1. triclinic LaPaAl8C8 (space group P-1): RPBE adsorption energy of C by RPBE 1.87 eV
2. cubic ZrCu4Al (111) (space group F-43m): RPBE adsorption energy of C by RPBE 2.87 eV
3. tetragonal Sr2Ti2Sb2OF2 (103) (space group I4/mmm): RPBE adsorption energy of C by RPBE 2.19 eV
4. BaRu4Sb12 (space group Im-3), (100) surface, slab: large: RPBE adsorption energy of C by RPBE 2.91 eV, adsorption energy of O by RPBE 0.36 eV, adsorption energy of C less that of O by RPBE 2.55 eV
5. tetragonal Ba8SnO6 (001) (space group I4/mmm): RPBE adsorption energy of C by RPBE 3.37 eV
6. BiRh2Te3 (space group Pc), (010) surface: RPBE adsorption energy of C by RPBE 4.43 eV, adsorption energy of CH3 by RPBE 0.97 eV, adsorption energy of C less that of CH3 by RPBE 3.46 eV
7. CaPt8Zn23 (space group P4/mmm), (111) surface, slab: large: RPBE (remark: relaxed again to a volume 9% larger than its try's) adsorption energy of C by RPBE 3.33 eV, adsorption energy of O by RPBE -0.41 eV, adsorption energy of C less that of O by RPBE 3.75 eV
8. ThB2C2 (space group P4/mbm), (001) surface: RPBE adsorption energy of C by RPBE 1.28 eV
9. cubic TiIr4Zn3 (110) (space group Im-3m): RPBE adsorption energy of C by RPBE 1.62 eV
10. Ca6ZrO8 (space group Fmmm), (012) surface: RPBE adsorption energy of C by RPBE 4.93 eV
11. SrLa2O4 (space group Cmcm), (130) surface: RPBE adsorption energy of C by RPBE 4.51 eV
12. orthorhombic NbNi6IrPt3ZnAl8 (1110) (space group Imm2): RPBE adsorption energy of C by RPBE 2.39 eV